Calculated properties

A Hf atom (bonded to 5 O at 1.94 to 2.41 Å and 1 F at 1.99 Å; bonded to the added F; 0.6 Å into the amorphous HfO2 from the interface) at an O vacancy with added F (charge +1; 1.1 Å into the amorphous InGa3Zn2O8 from the interface) in a stack of amorphous InGa$_3$Zn$_2$O$_8$ with an amorphous HfO$_2$ overlayer was studied in HSE06 ΔSCF (remark: atoms' shifts narrowly missed their lab check; one small model of the interface; includes a wider rearrangement of the stack; the frozen core made Hf's shifts 21% too large in test molecules), where its Hf 4f chemical shift relative to the same atom in the absence of the defect equals -0.35 eV.

Vacancy-mediated migration of tin in osmium (Os) (P6$_3$/mmc) (substitutional on the Os site, paired with V_Os) was studied in r²SCAN, where its Bader charge on Sn at the saddle point equals 0.85 e, its transition-state tin magnetic moment equals 0 μB, its defect relaxation volume in the saddle-point configuration equals 4.3 Å^3 and its shortest Sn–Os separation in the transition-state geometry equals 2.70 Å.

tantalum trialuminide (TaAl$_3$) (I4/mmm) (D0_22, constant P = −2 GPa, shear in the [010] direction on the (001) plane, other stress components relaxed, stress and strain relative to the hydrostatic reference) was studied in r²SCAN, where its Ta-Al bond length (most elongated bond of this type) under a shear strain of 0% equals 2.875 Å, its Ta-Al bond length (most elongated bond of this type) under a shear strain of 1.4% equals 2.897 Å, its Ta-Al bond length (most elongated bond of this type) under a shear strain of 3.5% equals 2.933 Å, its Ta-Al bond length (most elongated bond of this type) under a shear strain of 7% equals 2.998 Å, its Ta-Al bond length (most elongated bond of this type) under a shear strain of 10.5% equals 3.072 Å and its Ta-Al bond length (most elongated bond of this type) under a shear strain of 14% equals 3.154 Å.

Within r²SCAN, Sn on Si's site next to interstitial F in diamond cubic Si (Fd-3m) (net spin 0 μB at charge +1 and 1 μB at charge 0, in a metastable form at charge +1) (remark: it has rearranged away from the named sites; one charge is never the lowest (negative U); the pair isn't bound at some charges; this method missed its lab check) is found to have an ε(1+/0) − E$_v$ of 0.70 eV and an E$_c$ − ε(1+/0) of 0.08 eV.